Computed values

formula  space group  case  theory  remark  average outward displacement of the defect's nearest neighbors [Å]  displacement d_max of the most displaced host atom [Å]
TiKS₂  R3m, No. 160  neutral titanium vacancy defect, 28-atom simulation cell  r2SCAN meta-GGA  -  0.120  0.171
Pd₃PtMg₂  Cmmm, No. 65  neutral platinum-on-magnesium antisite defect, 36-atom simulation cell  r2SCAN meta-GGA  -  -0.016  0.089
NiCo₂Fe₅  Pm, No. 6  neutral iron vacancy defect (next to 6 Fe and 2 Ni), 32-atom simulation cell  r2SCAN meta-GGA  -  -0.088  0.160
In₂Sc₂Y₃N₇  R3m, No. 160  neutral yttrium-on-scandium antisite defect (site 2 of 2), 42-atom simulation cell  r2SCAN meta-GGA  -  0.073  0.086
ZnAgMgSr  R3m, No. 160  neutral magnesium-on-silver antisite defect, 32-atom simulation cell  r2SCAN meta-GGA  -  0.052  0.151
Al₃GaN₄  I4̄2m, No. 121  neutral aluminum vacancy defect (site 1 of 2), 40-atom simulation cell  r2SCAN meta-GGA  -  0.216  0.216
PtMo₅Nb₆  C2/m, No. 12  neutral niobium-on-molybdenum antisite defect (site 3 of 3), 24-atom simulation cell  r2SCAN meta-GGA  -  0.022  0.027
Co₃Rh₃MoTa  P6̄m2, No. 187  neutral cobalt-on-rhodium antisite defect, 24-atom simulation cell  DFT (PBEsol)  -  -0.030  0.039
silver aluminum selenide (AgAlSe₂)  P4̄m2, No. 115  neutral selenium vacancy defect, 32-atom simulation cell  HSE06 hybrid DFT  -  -0.831  1.926
CdZn2STe2  I-4m2  neutral Cd-on-Zn antisite, 30-atom cell  r2SCAN meta-GGA  -  0.163  0.168
Ga₇Cu₅Sc  C2, No. 5  neutral gallium vacancy defect (next to 6 Cu, 7 Ga and 1 Sc), 26-atom simulation cell  r2SCAN meta-GGA  -  -0.058  0.247
In₃Cu₂  P3̄m1, No. 164  neutral indium vacancy defect (6-fold site), 30-atom simulation cell  r2SCAN meta-GGA  -  -0.018  0.171
Ga₈P₃As₄Sb  Pm, No. 6  neutral phosphorus-on-arsenic antisite defect (site 3 of 4), 32-atom simulation cell  r2SCAN meta-GGA  -  -0.054  0.057
Fe₇Hf₂  C2/m, No. 12  neutral hafnium vacancy defect, 36-atom simulation cell  r2SCAN meta-GGA  -  -0.033  0.142
Cd6STe5  C222  neutral S-on-Te antisite (site 1 of 3), 24-atom cell  r2SCAN meta-GGA  -  -0.212  0.237
Ba2RuAlO6  Fm-3m  neutral O vacancy, 30-atom cell  r2SCAN meta-GGA  not the ground state  0.102  0.199